Q: What does r2SCAN+rVV10 give for Na₃AcI₆ (C2, no. 5)?
A: The formation energy is -1.57 eV per atom.

Experimentally, SiP (Cmc21) has a formation enthalpy of -61.9 kJ/mol (298 K).
Task: estimate the r2SCAN meta-GGA result for SiP (silicon phosphide) (Fm3̄m, no. 225).
Answer: formation energy 0.10 eV per atom